Simulation summary

1. the third transition state in the aqueous cleavage of the In-Sb bond of InCl2(H2O)-SbH2 (a cluster model of InSb) by H3PO4, 3 further explicit waters, etchant at 1 mol/L, a path on which the metal first binds the new group; at this point: In-Sb breaks: ωB97M-V/SMD//B3LYP-D4 Wiberg bond index of the In–Sb bond to the leaving group 0.10, intrinsic atomic orbital (IAO) charge on the In center 1.31 e, leaving-antimony IAO charge 0.37 e
2. intermediate in the aqueous cleavage of the In-Sb bond of InCl2(H2O)-SbH2 (a cluster model of InSb) by acid hydrolysis with H3O⁺, 3 further explicit waters, etchant at 1 mol/L, hydrolysis; at this point: with the bond whole and no new group other than water on the metal: ωB97M-V/SMD//B3LYP-D4 Wiberg bond index of the In–Sb bond to the leaving group 0.58, intrinsic atomic orbital (IAO) charge on the In center 1.17 e, leaving-antimony IAO charge 0.58 e